DFT results

r2SCAN+rVV10 predicts that Ti12Al2SnPb (space group P3m1, #156) (remark: doubtful: it includes the strain energy of another functional's geometry) has an E_form of -0.26 eV atom⁻¹.

r²SCAN gives MnNi4Si2Ge4 (space group I-42m, #121) an E_form of -0.13 eV atom⁻¹.

LAK gives black zinc diphosphide (remark: doubtful: it includes the strain energy of another functional's geometry) an E_form of -0.37 eV atom⁻¹. In the lab, ZnP2 (phase not stated) shows a formation enthalpy of -101.7 kJ/mol (298 K).

MACE-MPA-0+D3(BJ) (machine-learned potential) gives Bi5SbTe8S (space group Cm, #8) an E_form of -0.25 eV atom⁻¹.

LDA predicts that RbNa2Au3Bi2 (space group R-3m) has an E_form of -0.30 eV atom⁻¹.

r²SCAN predicts that La3BiSe2 (space group P-3m1) has an E_form of -1.92 eV atom⁻¹.

PBEsol predicts that ordered CoSe0.75S1.25 (space group R3, #146) has an E_form of -0.45 eV atom⁻¹.

PBEsol gives LaScNiP2 (space group P63mc, #186) an E_form of -1.41 eV atom⁻¹.

PET-OMat-S (machine-learned potential) predicts that Pd2AuGa2 (space group P4/mbm, #127) has an E_form of -0.48 eV atom⁻¹.

r2SCAN-L predicts that UNi4Pt (space group R3m) (remark: doubtful: it includes the strain energy of another functional's geometry) has an E_form of -0.31 eV atom⁻¹.

vdW-DF gives antiperovskite Ba3SnO (remark: doubtful: it includes the strain energy of another functional's geometry) an E_form of -1.63 eV atom⁻¹.

HSE06 gives PbGeSn2Se3Te (space group Amm2) (remark: doubtful: it includes the strain energy of another functional's geometry) an E_form of -0.33 eV atom⁻¹.

PET-OMAD-S+D3(BJ) (machine-learned potential) predicts that In6TeS2Se3 (space group Cm) has an E_form of -0.43 eV atom⁻¹.

PBEsol gives MgPb4S2Se3 (space group R3m, #160) an E_form of -0.68 eV atom⁻¹.

r²SCAN gives Cs2Cd2SPo2 (space group C2/m, #12) an E_form of -0.92 eV atom⁻¹.

HSE06 gives LaPdIn4 (space group Cmcm, #63) (remark: doubtful: it includes the strain energy of another functional's geometry) an E_form of -0.67 eV atom⁻¹.

SevenNet-l3i5 (machine-learned potential) predicts that RhCu2 (space group P-3m1, #164) has an E_form of 0.06 eV atom⁻¹.

PET-OMat-S (machine-learned potential) predicts that Co2Pd3Si10 (space group Immm, #71) has an E_form of -0.31 eV atom⁻¹.

r²SCAN gives Y4N2Br5Cl (space group Cm, #8) an E_form of -2.28 eV atom⁻¹.

r2SCAN+rVV10 predicts that ordered MoS1.5Te0.5 (space group Pmc21, #26) has an E_form of -0.86 eV atom⁻¹.

rev-vdW-DF2 gives Co5Pd3 (space group I4/mmm, #139) (remark: doubtful: it includes the strain energy of another functional's geometry) an E_form of 0.10 eV atom⁻¹.

r²SCAN predicts that Hf2Ti2Se7Te (space group Pm, #6) (remark: doubtful: it includes the strain energy of another functional's geometry) has an E_form of -1.34 eV atom⁻¹.

PBEsol gives V3MoGe8 (space group Immm, #71) an E_form of -0.24 eV atom⁻¹.

r²SCAN predicts that Sc2AsTe (space group P63/mmc, #194) has an E_form of -1.57 eV atom⁻¹.

PBEsol gives cubic Y2O3 (space group Ia-3) an E_form of -3.66 eV atom⁻¹. In the lab, Y2O3 (Ia-3) shows a formation enthalpy of -1905.3 kJ/mol (298 K).

PET-OMat-S (machine-learned potential) predicts that Zr3TiCo2Ge2 (space group Pm) has an E_form of -0.58 eV atom⁻¹.

HSE06 predicts that CaMg3Ti4O12 (space group Pm, #6) has an E_form of -3.11 eV atom⁻¹.

r²SCAN predicts that MgPtCuIn (space group F-43m) has an E_form of -0.46 eV atom⁻¹.

rVV10 gives Ag2WSe4 (space group I-42m) an E_form of -0.15 eV atom⁻¹.

PBEsol gives ZrPd2Ag (space group P4/mmm, #123) an E_form of -0.53 eV atom⁻¹.

r²SCAN predicts that Mg2CdSc6In3 (space group C2/m) has an E_form of -0.39 eV atom⁻¹.

HSE06 predicts that Zr4IrRhCo2 (space group Amm2, #38) has an E_form of -0.54 eV atom⁻¹.